Simulation summary

| formula | theory | remark | excess energy of Hf on a substitutional site over the most favorable Hf configuration there [eV] | energy difference between the substitutional Hf–vacancy pair on Rh sites and the most stable state of Hf there [eV] |
|---|---|---|---|---|
| Hf diffusion in fcc Rh (bulk) | PBEsol | the same calculation in r2SCAN missed its lab check | 0.00 | 1.91 |